PBE+D3 gives Al4PSb3 (R3m) an E_f of -0.2 eV per atom.